Computed values

HfZrPd2 (Pmc21) was studied in r2SCAN meta-GGA, where its R at λ = 450 nm equals 44 %, its R at λ = 550 nm equals 51 %, its R at λ = 633 nm equals 55 % and its R at λ = 650 nm equals 55 %.
Ca4PtBiO (I4mm) was studied in r2SCAN+rVV10, where its R at λ = 450 nm equals 38 %, its R at λ = 550 nm equals 37 %, its R at λ = 633 nm equals 32 % and its R at λ = 650 nm equals 30 %.
Y3InC3 (Pmma, #51) was studied in r2SCAN meta-GGA, where its R at λ = 450 nm equals 39 %, its R at λ = 550 nm equals 37 %, its R at λ = 633 nm equals 39 % and its R at λ = 650 nm equals 40 %.
HfTiRh (P4/nmm, #129) was studied in r2SCAN meta-GGA, where its R at λ = 450 nm equals 47 %, its R at λ = 550 nm equals 63 %, its R at λ = 633 nm equals 60 % and its R at λ = 650 nm equals 60 %.
SrPd2Ge2 (I4/mmm, #139) was studied in r2SCAN meta-GGA, where its R at λ = 450 nm equals 34 %, its R at λ = 550 nm equals 49 %, its R at λ = 633 nm equals 55 % and its R at λ = 650 nm equals 53 %.
WCrB2 (Amm2, #38) was studied in r2SCAN meta-GGA, where its R at λ = 450 nm equals 50 %, its R at λ = 550 nm equals 55 %, its R at λ = 633 nm equals 55 % and its R at λ = 650 nm equals 55 %.
HfZrFeRu (F-43m, #216) was studied in r2SCAN meta-GGA, where its R at λ = 450 nm equals 52 %, its R at λ = 550 nm equals 52 %, its R at λ = 633 nm equals 49 % and its R at λ = 650 nm equals 48 %.
SmCoGa4 (Cmcm, #63) was studied in r2SCAN meta-GGA, where its R at λ = 450 nm equals 58 %, its R at λ = 550 nm equals 58 %, its R at λ = 633 nm equals 55 % and its R at λ = 650 nm equals 56 %.
Within r2SCAN meta-GGA, NiMn2S4 (Fd-3m, #227) is found to have a R at λ = 450 nm of 41 %, a R at λ = 550 nm of 30 %, a R at λ = 633 nm of 33 % and a R at λ = 650 nm of 33 %.
Within r2SCAN meta-GGA, PdPtIn2 (P4/mmm, #123) is found to have a R at λ = 450 nm of 47 %, a R at λ = 550 nm of 50 %, a R at λ = 633 nm of 52 % and a R at λ = 650 nm of 53 %.
Within r2SCAN meta-GGA, MgZrRhZn (F-43m, #216) is found to have a R at λ = 450 nm of 55 %, a R at λ = 550 nm of 49 %, a R at λ = 633 nm of 44 % and a R at λ = 650 nm of 43 %.
LaMg8Al4 (I4/mmm, #139) was studied in r2SCAN meta-GGA, where its R at λ = 450 nm equals 75 %, its R at λ = 550 nm equals 77 %, its R at λ = 633 nm equals 76 % and its R at λ = 650 nm equals 76 %.
Sc4RuZnGa2 (R-3m, #166) was studied in r2SCAN meta-GGA, where its R at λ = 450 nm equals 46 %, its R at λ = 550 nm equals 49 %, its R at λ = 633 nm equals 46 % and its R at λ = 650 nm equals 47 %.
Within r2SCAN meta-GGA, MgB (R-3m, #166) is found to have a R at λ = 450 nm of 64 %, a R at λ = 550 nm of 65 %, a R at λ = 633 nm of 68 % and a R at λ = 650 nm of 69 %.
SrIr2GaSn (P4/nmm, #129) was studied in r2SCAN meta-GGA, where its R at λ = 450 nm equals 53 %, its R at λ = 550 nm equals 53 %, its R at λ = 633 nm equals 55 % and its R at λ = 650 nm equals 56 %.
Hf4VIr3 (I4/mmm, #139) was studied in r2SCAN meta-GGA, where its R at λ = 450 nm equals 54 %, its R at λ = 550 nm equals 54 %, its R at λ = 633 nm equals 52 % and its R at λ = 650 nm equals 52 %.
Within r2SCAN meta-GGA, HfRuPtZn (F-43m, #216) is found to have a R at λ = 450 nm of 42 %, a R at λ = 550 nm of 44 %, a R at λ = 633 nm of 51 % and a R at λ = 650 nm of 54 %.
ZrTiCS (P-3m1, #164) was studied in r2SCAN meta-GGA, where its R at λ = 450 nm equals 36 %, its R at λ = 550 nm equals 44 %, its R at λ = 633 nm equals 50 % and its R at λ = 650 nm equals 50 %.
Within r2SCAN meta-GGA, Sc4HfRh5 (P4/mmm) is found to have a R at λ = 450 nm of 30 %, a R at λ = 550 nm of 40 %, a R at λ = 633 nm of 54 % and a R at λ = 650 nm of 55 %.
Pt6AuSn (P4/mmm) was studied in r2SCAN meta-GGA, where its R at λ = 450 nm equals 58 %, its R at λ = 550 nm equals 65 %, its R at λ = 633 nm equals 64 % and its R at λ = 650 nm equals 64 %.
LaYPdPt (Amm2, #38) was studied in r2SCAN meta-GGA, where its R at λ = 450 nm equals 44 %, its R at λ = 550 nm equals 46 %, its R at λ = 633 nm equals 46 % and its R at λ = 650 nm equals 45 %.
Within r2SCAN meta-GGA, Ba2AgAu3Ge4 (P-4m2, #115) is found to have a R at λ = 450 nm of 44 %, a R at λ = 550 nm of 47 %, a R at λ = 633 nm of 53 % and a R at λ = 650 nm of 54 %.
Ba2LuReO6 (Fm-3m) was studied in r2SCAN meta-GGA, where its R at λ = 450 nm equals 15 %, its R at λ = 550 nm equals 11 %, its R at λ = 633 nm equals 7 % and its R at λ = 650 nm equals 6 %.
NiCuZn2 (Cmmm, #65) was studied in r2SCAN meta-GGA, where its R at λ = 450 nm equals 51 %, its R at λ = 550 nm equals 56 %, its R at λ = 633 nm equals 62 % and its R at λ = 650 nm equals 64 %.